Computed values

compound, symmetry, system, theory, remark, electron effective mass [m_e], expt.
Ag2CdZn3Ga2S8, P1, at 4 GPa, r2SCAN meta-GGA, -, 0.19, -
Mg₂Zn₂S₃Se, R3m, -, r2SCAN meta-GGA, -, 0.22, -
Pb4SSeTe2, C2, -, r2SCAN meta-GGA, doubtful, 0.19, -
C₆H₂₂Br₄N₂Sn, P1̄, pressure: 2 GPa, rVV10, -, 1.04, -
Ga2Si2S7, C2/m, -, r2SCAN meta-GGA, -, 0.68, -
CdZn₃SiO₆, R3m, -, DFT (PBEsol), doubtful: the gap is so narrow that the bands may be inverted, 0.12, -
CsMg₂Cd₂As₃, P4mm, -, DFT (PBEsol), doubtful, 0.26, -
kyanite (Al2SiO5), P-1, -1.6% uniaxial strain along [100], r2SCAN meta-GGA, -, 0.42, -
C₁₀H₄N₂S₂, P1̄, ε_biax = -0.5% in the (010) plane, r²SCAN+D3(BJ), doubtful, 2.03, -
K₂CAs₂, I4/mmm, -, v2-sregTM, doubtful, 1.00, -
SrLuF₅, Immm, -, r2SCAN meta-GGA, -, 0.61, -
BeCN₂, I4̄2d, -, mBEEF, -, 0.92, -
Cd₆ZnS₂Se₅, R3m, ε_biax = -1.2% in the (0001) plane, r2SCAN meta-GGA, -, 0.11, -
corundum-type In₂O₃, -, uniaxially strained by -4.5% along [11̄00], EV93, -, 0.20, unstrained In2O3 (Ia-3): electron mass 0.3 m_e (density-of-states)
As₂SO₂, C2, ε_biax = +3% in the (001) plane, r²SCAN+D3(BJ), -, 0.84, -
CaRhO₆Br, P312, -, MS2, -, 1.55, -
Li₅PO₅, C2/m, -, r2SCAN meta-GGA, -, 0.81, -
AgCuAl₂S₄, I4̄2m, pressure: 10 GPa, r2SCAN meta-GGA, doubtful, 0.49, -
C₁₈H₄F₄N₄S₄, P1̄, pressure: 3 GPa, HISS, -, 1.53, -
Mg₈SSe₇, P3m1, -, AM05, -, 0.20, -
CdPb₄S₅, I4/mmm, -, HSE06 hybrid DFT, -, 0.26, -
YSc₂AlN₄, C2/m, "+2% biaxial strain in (010), no Poisson relaxation", SCAN, -, 0.34, -
PtS, P4₂/m, shear strain of +1.5% between the [100] and [001] directions, GFN1-xTB (tight binding), -, 0.48, -
SO₂, Aea2, pressure: 0.5 GPa, r²SCAN+D3(BJ), -, 2.22, -
YH₃, Pmmn, -, DFT (PBEsol), -, 0.41, -
Ge₄SeTe₃, Pm, "+1.6% [100] uniaxial strain, lateral dimensions fixed", r²SCAN+rVV10, "doubtful: the cells may differ in a second way, such as a distortion that only some of them made, so their differences needn't come from the stated change", 0.16, -
Si2CN4, Aea2, -, GLLB-SC, -, 1.13, -
SrZrTeO₆, P312, pressure: 6 GPa, r2SCAN meta-GGA, -, 0.57, -
Sc2TiVO6, R3, -, r2SCAN meta-GGA, not the ground state; doubtful, 3.19, -
K₃SeF, Pm3̄m, keeping the K₃TeF lattice, WC, -, 0.29, -
AuGaOS, P21/c, -, DFT (PBEsol), -, 0.65, -
GaF3, R-3c, -, mBJ, -, 0.62, -